Computed values

| Crystal | Case | Theory | Hydrogen–silicon bond length to the surface before the kick [Å] | Bader charge on the kicked H atom before the kick [e] | Average QTAIM charge of the Si atoms directly bonded to it before the impulse [e] |
|---|---|---|---|---|---|
| α-cristobalite SiO2(101) with 4.9 Si-H per nm² | recoil ejection of H from the surface, primary knock-on atom H in the topmost position, 1 H–Si bond to the slab, directed along the normal toward vacuum, 1.63 nm² cell, 0 K | DFT (r2SCAN) | 1.47 | -0.65 | 3.09 |